HSE06 hybrid DFT run on GeSi₇ [P2/c, no. 13], C replacing Ge (CGe), 1 in 4 finished: calculated largest gap near EF = 1.089 eV, calculated energy gap between occupied and unoccupied states = 1.089 eV
DFT (PBEsol) run on hafnium titanium oxide HfTi₃O₈ [Cm, no. 8], neutral Ti monovacancy (VTi) (site 2 of 3), 36-atom cell (remark: doubtful) finished: calculated largest gap near EF = 2.458 eV
HSE06 hybrid DFT run on Mg₂SeTe [P4/mmm, no. 123], Sb replacing Se (SbSe), 6.25% Sb finished: calculated largest gap near EF = 0.673 eV, calculated energy gap between occupied and unoccupied states = 0.673 eV, total spin magnetic moment of the cell = 1 μ_B, largest atomic spin magnetic moment = 0.408 μ_B
HSE12 run on vanadium monoselenide (VSe) [Cmcm, no. 63], Nb replacing vanadium (Nb_{V}), 1 in 16 (remark: doubtful: a hybrid seldom loses a moment, so this one has probably kept a false state from its start) finished: calculated largest gap near EF = 2.306 eV, calculated energy gap between occupied and unoccupied states = 2.306 eV, total spin magnetic moment of the cell = 0.000 μ_B, largest atomic spin magnetic moment = 2.605 μ_B
DD-RSH-CAM run on HMnOCl [Cmc2₁, no. 36], Zn replacing Mn (ZnMn), 1 in 8 finished: calculated largest gap near EF = 6.079 eV, calculated energy gap between occupied and unoccupied states = 6.079 eV, total spin magnetic moment of the cell = 5 μ_B, largest atomic spin magnetic moment = 4.528 μ_B
DD-RSH-CAM run on Cu₂ZnGeS₃Te [Cm, no. 8], Mn replacing Cu (MnCu), 1 in 8 (remark: doubtful: the moment doesn't fit the electron count, so bands are partly filled on this k-mesh) finished: calculated largest gap near EF = 0.869 eV, calculated energy gap between occupied and unoccupied states = 0.000 eV, total spin magnetic moment of the cell = 4.75 μ_B, largest atomic spin magnetic moment = 4.515 μ_B
HSE06 hybrid DFT run on zinc titanium nitride (ZnTiN₂) [I4̄2d, no. 122], neutral antisite Zn on the Ti sublattice (ZnTi), 40-atom cell finished: calculated largest gap near EF = 2.303 eV, calculated energy gap between occupied and unoccupied states = 0.523 eV, total spin magnetic moment of the cell = 2 μ_B, largest atomic spin magnetic moment = 0.310 μ_B
HSE06 hybrid DFT run on barium carbonate (BaCO₃) [Ama2, no. 40] finished: calculated largest gap near EF = 5.944 eV, calculated energy gap between occupied and unoccupied states = 5.944 eV